First-principles data

Q: What does r2SCAN give for interstitial H near the interface of Al2O3 on In0.5Ga0.5As(110) (0.3 Å into the amorphous Al2O3 from interface 2, the lower (110) face of In0.5Ga0.5As against Al2O3, bonded to 1 As at charge +1, bonded to 1 Al + 1 Ga at charge -1) (remark: one site in one model; shallow levels aren't counted)?
A: The charge state stable throughout the band gap of In₀.₅Ga₀.₅As is 1 e.